Simulation summary

1. orthorhombic MgLaCd (Cmcm, no. 63): BLYP (remark: doubtful: it includes the strain energy of another functional's geometry) mixing enthalpy with respect to I4/mmm MgLa₂ and I4/mmm MgCd₂ -154.6 meV atom⁻¹